DFT results

formula, case, functional, remark, calculated band gap (counting any defect levels) [eV]
planar-constrained hexagonal h-ZnO doped with Y on 8.33% of cation sites and charge-balanced by 4.17% cation vacancies, "σ = 0, single SQS configuration, Zn42Y4O48", DFT-LDA, the same calculation in HSE06 missed its lab check, 1.03